Simulation summary

ordered AlP0.25As0.25Sb0.5 (I-42m, No. 121); PET-OMat-S (machine-learned potential); formation enthalpy -0.31 eV per atom
Ni2AgAl4 (R-3m, No. 166); DFT-PBEsol; formation enthalpy -0.26 eV per atom